[r²SCAN] an O vacancy with added F near the interface of amorphous HfO2 on amorphous In3GaZn2O8, 0.0 Å into the amorphous HfO2 from interface 2 (remark: one site in one model; includes a wider rearrangement of the stack; a lower structure may be missing; not checked against measurements): Eb (positive if bound) vs. interstitial F 5.7 Å into amorphous HfO2, EF at the valence band maximum of amorphous In3GaZn2O8 = 0.72 eV, F binding energy relative to interstitial F 5.7 Å into a-HfO2, positive if bound, EF at midgap of a-In3GaZn2O8 = 1.29 eV, binding energy relative to interstitial F 5.7 Å into amorphous HfO2, bound positive, Fermi level at the amorphous In3GaZn2O8 conduction band edge = 1.29 eV
[transition-state theory on r²SCAN+rVV10] bare Pt(111) surface, reaction [C4H9S]* + Ru(tmm)(CO)3 → [C4H9S]Ru(tmm)(CO)2* + CO (Ru(tmm)(CO)3 = tricarbonyl(trimethylenemethane)ruthenium) at a full inhibitor layer of butanethiol (bound by BuSH → C4H9S* + ½ H2; 5.4 per nm²), 1.67 nm² supercell, gas pressure 10 Pa (remark: not checked against measurements; from a constrained structure, not a true saddle; with estimated vibrations): log₁₀ of the Arrhenius prefactor for the surface reaction starting from the adsorbed state, in s⁻¹, at 250 °C = 11.8, log k (base 10, k in s⁻¹) for the surface reaction from the adsorbed state at 250 °C = -35.6